(101̄0) Sc₃AsS₂ surface [P3̄m1], 9.6 Å thick film
functional: v2-sregTM
work function Φ: 3.71 eV

MoTaS₄ [Pc], two-dimensional (2D) nanosheet, 1-layer-thick film
functional: rVV10
work function Φ: 6.09 eV

Sc2AlN3, (100) film, about 11 Å thick ({211} on the underlying cubic axes), with Y for the outermost Sc
functional: LDA
work function Φ: 3.46 eV

(001) In₂IrO₆ surface [P4₂/mnm], 19.7 Å thick film
functional: LDA
remark: doubtful
work function Φ: 4.99 eV

ScMnPt2 [I4/mmm], (100) surface, 8.2 Å film
functional: r2SCAN+rVV10
work function Φ: 4.22 eV

TiSiGe [Fdd2], (010) surface, 4.3 Å film
functional: WC
remark: doubtful
work function Φ: 4.05 eV

(100) AlTiLaGe₂ surface [I4̄m2], 8.1 Å thick film
functional: LDA
work function Φ: 4.05 eV

(010) Co₄IrRu surface [Amm2], 7.8 Å thick film
functional: PBEsol
work function Φ: 4.59 eV

YScAuAg [F-43m], (110) surface, 9.8 Å film
functional: r²SCAN
work function Φ: 3.44 eV

(110) GaIrRuV surface [F4̄3m], 6.4 Å thick film
functional: r²SCAN
work function Φ: 4.80 eV

(100) Co₅Nb surface [Cmmm], 7.1 Å thick film
functional: PBEsol
work function Φ: 4.55 eV

ZrInTe [I4/mmm], (100) surface, 4.0 Å film
functional: HSE06
work function Φ: 4.20 eV

(101̄0) Sn₂In₃PtY₃ surface [P6̄2m], 19.5 Å thick film
functional: PBEsol
work function Φ: 3.44 eV

(101̄1) NbTa₆ surface [R3̄], 8.2 Å thick film
functional: HSE06
work function Φ: 3.95 eV

(101) Ir₃Hf₂Mg surface [P4/mmm], 6.0 Å thick film
functional: r²SCAN
work function Φ: 3.81 eV

ZrRh2 [Pnma], (100) surface, 11.1 Å film
functional: HSEsol
work function Φ: 3.86 eV

(101̄0) CuPt₃Y₂ surface [P6₃/mmc], 4.7 Å thick film
functional: PBEsol
work function Φ: 3.65 eV

HfRhPtIn, (100) film, about 8 Å thick
functional: mBEEF
work function Φ: 4.40 eV

(100) Zn₂Rh₂Ba surface [I4/mmm], 4.5 Å thick film
functional: HISS
work function Φ: 3.44 eV

(100) ZnNiPt₂ surface [I4/mmm], 9.7 Å thick film
functional: TM
work function Φ: 5.06 eV

IrFe₄, (110)-oriented slab, ~9 Å thick ({310} of the parent cubic lattice), outermost Fe replaced by Mn
functional: HSE06
work function Φ: 3.76 eV

Ni₂Co, (0001)-oriented slab, ~12 Å thick ({111} of the parent cubic lattice), outermost Ni replaced by Pt
functional: MVS
work function Φ: 4.92 eV

(110) Ni₂MnSc₃ surface [P4/mmm], 4.4 Å thick film
functional: r²SCAN
work function Φ: 3.27 eV

(001) Bi₄Ti surface [C2/c], 4.5 Å thick film
functional: r2SCAN+SOC
work function Φ: 3.93 eV